Computed values

| compound | case | theory | remark | result |
|---|---|---|---|---|
| bare Si(100), with buckled dimers (p(2×2)) | one impact of a neutral 25 eV Ar atom, incident at 75° from the normal, on a line that passes 1.56 Å from Si at the top and 1.55 Å from Si 0.7 Å below the top, slab at 0 K, depths below the host's highest atom, negative above it | r2SCAN molecular dynamics | one trajectory, not a mean | distance from the projectile to its nearest atom (at 36.7 fs) 2.85 Å; distance from the projectile to its nearest atom (at 42.7 fs) 2.36 Å; distance from the projectile to its nearest atom (at 52.7 fs) 1.93 Å; distance from the projectile to its nearest atom (at 74.8 fs) 3.00 Å; distance from the projectile to its nearest atom (at 108.2 fs) 2.80 Å; distance from the projectile to its nearest atom (at 141.3 fs) 3.68 Å |
| fluorinated monoclinic HfO2(-111) surface with 18.3 F atoms per nm² | one impact of a neutral 50 eV Kr atom, vertical incidence, aimed 0.1 Å from the highest Hf, line passing 0.54 Å from an F at z = +1.8 Å and 0.10 Å from an Hf at z = 0 (z up from the top), slab 0 K, depth below the host's top atom, negative above | r2SCAN molecular dynamics | one trajectory, not a mean | distance from the projectile to its nearest atom (at 43.8 fs) 1.83 Å; distance from the projectile to its nearest atom (at 55 fs) 2.15 Å; distance from the projectile to its nearest atom (at 102.1 fs) 2.50 Å; distance from the projectile to its nearest atom (at 125.1 fs) 2.55 Å; distance from the projectile to its nearest atom (at 144.7 fs) 3.02 Å; distance from the projectile to its nearest atom (at 186 fs) 3.51 Å |
| rearranged form of amorphous Si3N4 with F and NH | one impact of a neutral 25 eV He atom, incident along the normal, on a line that passes 1.77 Å from H 0.7 Å above the top and 1.30 Å from N at the top, slab at 0 K, depths below the host's highest atom, negative above it | r2SCAN molecular dynamics | one trajectory, not a mean; a learned potential made the glass | distance from the projectile to its nearest atom (at 11.9 fs) 1.05 Å; distance from the projectile to its nearest atom (at 13.1 fs) 1.12 Å; distance from the projectile to its nearest atom (at 27.5 fs) 1.19 Å; distance from the projectile to its nearest atom (at 42.1 fs) 1.76 Å; distance from the projectile to its nearest atom (at 55 fs) 2.15 Å; distance from the projectile to its nearest atom (at 70.4 fs) 2.79 Å |
| monolayer of MoS2 | one impact of a neutral 50 eV Ar atom, incident at 75° from the normal, on a line that passes 1.74 Å from S at the top and 1.81 Å from S at the top, slab at 0 K, depths below the host's highest atom, negative above it | r2SCAN molecular dynamics | one trajectory, not a mean | distance from the projectile to its nearest atom (at 125.6 fs) 3.99 Å |
| bare amorphous Al2O3 | one impact of a neutral 50 eV Ar atom, incident at 90° to the surface plane, undeflected path 0.79 Å from O and 0.88 Å from Al, respectively 0.6 and 1.2 Å beneath the highest host atom, depth positive below that atom, target temperature 0 K | r2SCAN molecular dynamics | one trajectory, not a mean; a learned potential made the glass | distance from the projectile to its nearest atom (at 0.8 fs) 3.36 Å; distance from the projectile to its nearest atom (at 5 fs) 2.73 Å; distance from the projectile to its nearest atom (at 9.2 fs) 2.13 Å; distance from the projectile to its nearest atom (at 13.4 fs) 1.65 Å; distance from the projectile to its nearest atom (at 19 fs) 1.50 Å; distance from the projectile to its nearest atom (at 20 fs) 1.46 Å |
| H-terminated Si0.5Ge0.5(100)-(2×1) (one H per dimer atom) | one impact of a neutral 25 eV Ar atom, vertical incidence, aimed 0.1 Å from the highest Si, line passing 0.50 Å from an H at z = +1.4 Å and 0.10 Å from an Si at z = 0 (z up from the top), slab 0 K, depth below the host's top atom, negative above | r2SCAN molecular dynamics | one trajectory, not a mean | distance from the projectile to its nearest atom (at 33.4 fs) 1.59 Å; distance from the projectile to its nearest atom (at 67.3 fs) 2.77 Å; distance from the projectile to its nearest atom (at 143.3 fs) 3.68 Å; distance from the projectile to its nearest atom (at 212.4 fs) 2.88 Å; distance from the projectile to its nearest atom (at 329.6 fs) 2.63 Å; distance from the projectile to its nearest atom (at 405.4 fs) 3.23 Å |
| amorphous SiO2 with 2.1 OSiMe3 and 2.1 OH per nm² | one impact of a neutral 25 eV Ar atom, incident along the normal, on a line that passes 1.65 Å from H 1.5 Å above the top and 0.92 Å from O 1.2 Å below the top, slab at 0 K, depths below the host's highest atom, negative above it | r2SCAN molecular dynamics | one trajectory, not a mean; a learned potential made the glass | distance from the projectile to its nearest atom (at 1.2 fs) 3.00 Å; distance from the projectile to its nearest atom (at 7.1 fs) 2.49 Å; distance from the projectile to its nearest atom (at 13 fs) 2.08 Å; distance from the projectile to its nearest atom (at 19 fs) 1.85 Å; distance from the projectile to its nearest atom (at 25 fs) 1.97 Å; distance from the projectile to its nearest atom (at 31.1 fs) 2.18 Å |
| ML WSe2 | one impact of a neutral 25 eV H atom, at normal incidence onto a 0 K slab, trajectory passing 0.51 Å from Se at the top and 1.48 Å from W 1.7 Å lower, depths measured from the host's highest atom, positive downward, negative above | r2SCAN molecular dynamics | the pseudopotentials make the closest collision's repulsion too low; one trajectory, not a mean | distance from the projectile to its nearest atom (at 6.2 fs) 1.47 Å; distance from the projectile to its nearest atom (at 7.4 fs) 0.78 Å; distance from the projectile to its nearest atom (at 7.7 fs) 0.74 Å; distance from the projectile to its nearest atom (at 8.9 fs) 1.30 Å; distance from the projectile to its nearest atom (at 10.8 fs) 1.75 Å; distance from the projectile to its nearest atom (at 13.6 fs) 2.41 Å |